{"compound": "magnesium indium hafnium oxide (MgIn2HfO6)", "space_group": "#146", "method": "DFT-r2SCAN", "electron Frohlich coupling": 1.39, "electron polaron binding [meV]": 104, "electron polaron mass [m_e]": 0.44, "hole Frohlich coupling": 5.25, "hole polaron binding [meV]": 417, "hole polaron mass [m_e]": 22}
{"compound": "magnesium cobalt oxide (Mg3CoO4)", "space_group": "#65", "method": "r²SCAN+U", "highest phonon frequency [cm-1]": 673, "highest longitudinal phonon frequency at gamma [cm-1]": 670, "mean phonon frequency [cm-1]": 374, "Debye temperature of the mean phonon frequency [K]": 718, "widest phonon gap [cm-1]": 0, "zero point energy [meV/atom]": 69.6}
{"compound": "AgCuHgSiS4", "space_group": "#82", "system": "holes", "method": "r²SCAN + spin-orbit coupling", "remark": "The undoped crystal's own electrons and holes change the coefficient by 10 μV/K or more up to 10¹⁸ per cm³ at 600 K and up to 10¹⁹ at 900 K, and the second set's often at heavier doping and lower temperature too. Those values, of which some even have their sign reversed, hang on the gap, and on giving electrons and holes the same relaxation time. r2SCAN usually makes a gap too narrow. HSE06 gives these bands a gap of 1.45 eV", "Seebeck coefficient at 600 K (doping 1e+18 per cm³) [μV/K]": 556, "Seebeck coefficient at 600 K (doping 1e+19 per cm³) [μV/K]": 569, "Seebeck coefficient at 600 K (doping 1e+20 per cm³) [μV/K]": 376, "Seebeck coefficient at 600 K (doping 1e+21 per cm³) [μV/K]": 191}
{"compound": "Sr2P2TeO9", "space_group": "#2", "system": "holes", "method": "r²SCAN + spin-orbit coupling", "remark": "The holes are so heavy that they may hop rather than move in bands, which the calculation assumes", "Seebeck coefficient at 900 K (doping 1e+18 per cm³) [μV/K]": 775, "Seebeck coefficient at 900 K (doping 1e+19 per cm³) [μV/K]": 576, "Seebeck coefficient at 900 K (doping 1e+20 per cm³) [μV/K]": 378, "Seebeck coefficient at 900 K (doping 1e+21 per cm³) [μV/K]": 180}